Computed values

We ran SevenNet-l3i5 (machine-learned potential) on La2Y4Li5Cd [No. 139] and found that its elastic constant C44 is 15.78 GPa, its Poisson's ratio (Hill average) is 0.356, its longitudinal speed of sound in a polycrystal is 3.442 km/s, its transverse speed of sound in a polycrystal is 1.628 km/s and its elastic Debye temperature is 181.2 K.

We ran optB86b-vdW on LiNbFeSn [No. 216] and found that its elastic constant C44 is 79.30 GPa, its Poisson's ratio (Hill average) is 0.283, its longitudinal speed of sound in a polycrystal is 5.638 km/s, its transverse speed of sound in a polycrystal is 3.099 km/s and its elastic Debye temperature is 422.4 K.

We ran MACE-MPA-0 (machine-learned potential) on CuCdZn5O7 [No. 160] and found that its elastic constant C44 is 22.80 GPa, its Poisson's ratio (Hill average) is 0.381, its longitudinal speed of sound in a polycrystal is 5.312 km/s, its transverse speed of sound in a polycrystal is 2.327 km/s and its elastic Debye temperature is 333.4 K.

When PuF3 (plutonium trifluoride) [No. 176] is calculated with SevenNet-0 (machine-learned potential), the elastic constant C44 is 28.38 GPa, the Poisson's ratio (Hill average) is 0.331, the longitudinal speed of sound in a polycrystal is 3.152 km/s, the transverse speed of sound in a polycrystal is 1.584 km/s and the elastic Debye temperature is 208.6 K.